First-principles data

MS2 predicts that SnCr3N (space group R-3m, rhombohedral) has a density of states N(E) averaged over approximately EF ± 0.4 eV of 0.778 states/eV per atom and a largest local magnetic moment (spin contribution) of 1.808 μB.